First-principles data

- Cs2Mn3SnF12 (cesium manganese tin fluoride) [R-3m, No. 166]: r2SCAN meta-GGA largest local magnetic moment (spin contribution) 4.610 μB
- MoP [P-6m2], -2% biaxial strain in the (0001) plane: GGA-PBE strain perpendicular to the (0001) plane 1.321 %
- PbRu2ZrO6 (lead ruthenium zirconium oxide) [P4/mmm, No. 123]: HSEsol magnetization M 0.2 Bohr magnetons per atom
- CrMn2Ni3P3 (chromium manganese nickel phosphide) [Amm2, No. 38]: PET-OMat-S (machine-learned potential) (remark: without LO-TO splitting) highest Γ-point phonon frequency 395 cm^-1
- Sb2 Se1 Te2, 2D slab, uniaxial ε = -0.75% along the shortest lattice translation: SevenNet-0 (machine-learned potential) strain-induced change in total energy 0.189 meV/atom, uniaxial membrane stress (negative in compression) -0.244 N/m
- Mg-Ag-Zn-Sn compound MgAgZnSn [F-43m, No. 216]: SevenNet-l3i5 (machine-learned potential) formation energy 0.0 eV atom⁻¹
- Cl1 Hg2 I1 [I4mm, No. 107], +3% axial strain in the [110] direction: HSE06@PBE calculated smallest direct gap 3.412 eV
- ZrPdNi2Si4 (zirconium palladium nickel silicide) [Pm, No. 6], +4.5% (001) biaxial strain: GGA-PBEsol lattice parameter a 5.685 angstrom, unit cell dimension b 3.783 angstrom, unit cell dimension c 10.67 angstrom, calculated density 6.244 g/cm^3, average nearest-neighbor distance ⟨dNN⟩ 2.388 angstrom, shortest Zr nearest-neighbour distance 2.701 angstrom
- half-Heusler TaFeSb: MS2 me* 0.34 mₑ
- Ge5 Si7 [Cm, No. 8]: GFN1-xTB (tight binding) volume 23 Å^3/atom
- Ge2 Sc2 Te5 [P-3m1, No. 164], -1% (0001) biaxial strain: DFT-LDA lowest optical phonon frequency at Γ (imaginary shown as negative) 39.09 cm^-1
- PbCdSeTe [R3m]: PET-OMat-S (machine-learned potential) K0 45 GPa
- C1 N1 Nb2 [Imma, No. 74], +1% axial strain in the [100] direction: GGA-PBE (remark: doubtful) density of states N(E) averaged over approximately EF ± 0.4 eV 0.442 states/eV per atom
- hexagonal NiSe [P63/mmc], -1% biaxial strain in the (0001) plane: PET-OMat-S (machine-learned potential) strain-induced change in total energy 1.534 meV/atom, average in-plane stress (tensile positive) -1.591 GPa
- S1 Se1 Sn1, 2D slab: GGA-PBE (remark: doubtful) E_vac − E_VBM 6.1 eV
- Ge3 Si7 [R3m, No. 160], +1.5% (0001) biaxial strain: GGA-PBE volume 22 Å^3/atom
- PbGe9 (lead germanide) [Imm2, No. 44]: GFN1-xTB (tight binding) volume 26 Å^3/atom
- SrPbTi2O6 [I-42m]: GGA-PBE volume 12 Å^3/atom
- Ge1 O6 Si2 [C2, No. 5], -2% (001) biaxial strain: PET-MAD-S 1.6 (machine-learned potential) strain-induced change in total energy 2.805 meV/atom, average in-plane stress (tensile positive) -1.774 GPa
- Br2 I2 Mg1 Zn1 [Pmm2, No. 25]: PBE+D3(BJ) calculated smallest direct gap 2.521 eV
- Ru-Ni-Al compound Ru2NiAl3 [Cmmm, No. 65], -0.75% (001) biaxial strain: GGA-PBE (remark: doubtful: the average over energy may be far from the value at the Fermi level itself, and can even change the other way) density of states N(E) averaged over approximately EF ± 0.2 eV 0.243 states/eV per atom
- Cd4 S1 Se3 [P3m1, No. 156]: r2SCAN meta-GGA formation energy -0.8 eV atom⁻¹
- tetragonal lead titanate [P4mm, No. 99], +4.5% axial strain along [110] at fixed cross-section: DFT-LDA calculated smallest direct gap 1.776 eV
- chromium niobate [I-4m2, No. 119], +0.5% (110) biaxial strain: GGA-PBEsol (remark: doubtful: differences from other cells or methods may come from unequal k-meshes, smearings or other settings) largest local magnetic moment (spin contribution) 2.322 μB